Computed values

| Compound | Symmetry | Case | Theory | Result | expt. |
|---|---|---|---|---|---|
| Hf4GaC2Te | P-6m2 | - | HSE06 | electronic DOS in a window of about ±0.2 eV centered on the Fermi energy 0.168 states/eV per atom | - |
| AgSbSe | Pnma | -0.8% uniaxial strain along [001] | SG4 | E_strain 0.129 meV/atom; applied uniaxial stress (σ > 0 for tension) -0.182 GPa | - |
| Ba2TlP2 | Cmc21, No. 36 | - | optB88-vdW | theoretical band-gap energy 0.00 eV | - |
| ScHfNO2 | Imma, No. 74 | 2.5 GPa | PBEsol | electron effective mass 0.30 m_e | - |
| Cd3HgZn3S7 | R3m, No. 160 | - | r²SCAN | electron effective mass 0.16 m_e | - |
| ordered Mg0.5Cd0.5S | P3m1, No. 156 | constrained to the MgZnS2 lattice | PBEsol | nearest-neighbor distance averaged over all atoms 2.366 angstrom; avg. NN distance at the Cd site (4 neighbors) 2.425 angstrom | - |
| Pd3TeSSe4 | P3m1, No. 156 | - | vdW-DF-C09 | electronic DOS in a window of about ±0.2 eV centered on the Fermi energy 0.442 states/eV per atom | - |
| MgCd3SeTe3 | P3m1, No. 156 | -3.6% equibiaxial strain in (0001), other strain components zero | HSEsol | theoretical minimum direct band gap 1.329 eV; median photon energy of the optical transitions 5.519 eV | - |
| Hg7Se5Te2 | R3m, No. 160 | +1.5% isotropic strain within the (0001) plane | r²SCAN | atomic volume 31.9 Å³/atom | - |
| TaNb2AsO10 | Cm, No. 8 | 8 GPa | PET-OMat-S+D3(BJ) (machine-learned potential) | atomic volume 12.0 Å³/atom | - |
| Co2Ni3 | I4/mmm, No. 139 | - | PBEsol+DMFT | largest screened d-shell local moment in the paramagnetic phase 1.030 Bohr magnetons; max. instantaneous d moment 1.670 Bohr magnetons; mass enhancement m*/m 2.399 | - |
| RuPdP | F-43m, No. 216 | - | PBEsol+DMFT | largest screened d-shell local moment in the paramagnetic phase 0.067 Bohr magnetons; max. instantaneous d moment 1.477 Bohr magnetons; mass enhancement m*/m 1.134 | - |
| Rb2GeSb2 | Ibam | on the lattice of Rb2SnSb2 | r²SCAN | G_H 7.15 GPa; Young's modulus (Voigt–Reuss–Hill average) 17.64 GPa; VRH Poisson's ratio 0.234; polycrystalline longitudinal sound velocity 2.363 km s⁻¹; polycrystalline transverse sound velocity 1.392 km s⁻¹ | - |
| Sr4In2Au6Sn3Ge5 | Fmm2 | - | HSE06 | electronic DOS in a window of about ±0.4 eV centered on the Fermi energy 0.234 states/eV per atom | - |
| MnCr2GeS6 | R3, No. 146 | ordered R3 structure with 100% unlike-atom pairs | PBEsol+DMFT | largest screened d-shell local moment in the paramagnetic phase 4.353 Bohr magnetons; max. instantaneous d moment 4.414 Bohr magnetons | - |
| Cd6S5Te | R3, No. 146 | - | GLLB-SC | theoretical minimum direct band gap 1.966 eV | - |
| magnetite (Fe3O4) | Fd-3m | +1% uniaxial strain along [110] | HSE06 | largest atomic spin magnetic moment 4.033 Bohr magnetons | unstrained Fe3O4 (Fd-3m): ordered moment 4 μB (powder, for Fe, 298 K, A (tetrahedral) site, room temperature uncertain) |
| InAlO3 | Pm-3m, No. 221 | - | SevenNet-0 (machine-learned potential) | bulk elastic modulus 188 GPa | - |
| Mg3ZnV2O8 | R-3m | -1.2% uniaxial strain along [0001] | PBEsol | largest atomic spin magnetic moment 0.961 Bohr magnetons; E_strain 1.078 meV/atom; applied uniaxial stress (σ > 0 for tension) -2.535 GPa | - |
| Co2Al2Ge | P-3m1, No. 164 | - | PBEsol | electronic DOS in a window of about ±0.2 eV centered on the Fermi energy 0.625 states/eV per atom | - |
| Sc2TiCu | P4/mmm | -0.5% uniaxial strain along [001] | vdW-DF3-opt2 | electronic DOS in a window of about ±0.2 eV centered on the Fermi energy 1.114 states/eV per atom; mean carrier speed at the Fermi energy 2.509 10⁵ m/s; E_strain 0.060 meV/atom; applied uniaxial stress (σ > 0 for tension) -0.289 GPa | - |
| chromium titanium aluminum carbide | P63/mmc, No. 194 | under +1.12% shear between [11-20] and [0001] | HSE06 | theoretical band-gap energy 0.00 eV | - |
| ZrCoNi2Al4 | P4/mmm, No. 123 | - | WC | electronic DOS in a window of about ±0.2 eV centered on the Fermi energy 0.530 states/eV per atom | - |
| chalcopyrite cadmium silicon arsenide | I-42d, No. 122 | - | MACE-MPA-0 (machine-learned potential) | atomic volume 24.8 Å³/atom | - |